Computed values

Within LAK on r2SCAN geometries, an O atom (bonded to 2 Ga and 1 Zn at 1.81 to 2.02 Å) in underdense amorphous InGaZnO4 of density 5.53 g/cm³ (pristine, quenched model 5) (remark: such values missed their lab check; a learned potential made the glass) is found to have a quadrupole coupling C_Q of ¹⁷O of 4.21 MHz.